Calculated properties

1. C₆H₄BrNO₂Pb (C2/c, No. 15): r2SCAN+rVV10 calculated smallest valence-to-conduction band separation at the same k-point 2.96 eV, calculated band gap with SOC 2.88 eV
2. K2SeBr6 (Fm-3m): hybrid DFT (HSE06) calculated smallest valence-to-conduction band separation at the same k-point 2.64 eV, calculated band gap with SOC 2.17 eV
3. CeK₃Pu₃Se₈ (R3̄m, No. 166): hybrid DFT (HSE06) calculated smallest valence-to-conduction band separation at the same k-point 0.48 eV
4. K2Hg3Ge2Se8 (Aea2): hybrid DFT (HSE06) calculated smallest valence-to-conduction band separation at the same k-point 2.12 eV, calculated band gap with SOC 1.63 eV, calculated smallest same-k valence-to-conduction gap with SOC 2.10 eV
5. C10H18P2Sn (C2/c): hybrid DFT (HSE06) calculated smallest valence-to-conduction band separation at the same k-point 3.09 eV, calculated band gap with SOC 3.08 eV, calculated smallest same-k valence-to-conduction gap with SOC 3.08 eV
6. MgB12H12 (Cc): r2SCAN+rVV10 calculated smallest valence-to-conduction band separation at the same k-point 5.42 eV
7. Na5TbW4O16 (I41/a): hybrid DFT (HSE06) (remark: 4f levels left out) calculated smallest valence-to-conduction band separation at the same k-point 6.20 eV, calculated band gap with SOC 6.13 eV, calculated smallest same-k valence-to-conduction gap with SOC 6.13 eV
8. CaCsF₇Zr (Cmcm, No. 63): hybrid DFT (HSE06) calculated smallest valence-to-conduction band separation at the same k-point 8.41 eV, calculated band gap with SOC 8.41 eV
9. Ba₆Cl₂O₁₂PtRu₂ (P3̄m1, No. 164): hybrid DFT (HSE06) calculated smallest valence-to-conduction band separation at the same k-point 2.64 eV
10. O₆PtSrU (P3̄1c, No. 163): hybrid DFT (HSE06) calculated smallest valence-to-conduction band separation at the same k-point 3.09 eV, calculated band gap with SOC 2.87 eV, calculated smallest same-k valence-to-conduction gap with SOC 2.87 eV
11. Li2CdSnBr6 (R3): hybrid DFT (HSE06) calculated smallest valence-to-conduction band separation at the same k-point 3.48 eV, calculated band gap with SOC 3.29 eV, calculated smallest same-k valence-to-conduction gap with SOC 3.45 eV
12. Cl₄Hf (P2/c, No. 13): hybrid DFT (HSE06) calculated smallest valence-to-conduction band separation at the same k-point 5.24 eV, calculated band gap with SOC 5.17 eV, calculated smallest same-k valence-to-conduction gap with SOC 5.22 eV